Compound	Space group	Theory	Remark	Mixing enthalpy with respect to R3m InBiS2 and R3m InSbS2 [meV atom⁻¹]
In3Bi2SbS6	#8	vdW-DF2	doubtful: the cell and its end members may not have kept one structure	-5.958